First-principles data

Calculations on NiWSe4 in No. 13 with HSE06 yield a min. optical phonon freq. at Γ (imag. as negative) of -62.71 1/cm.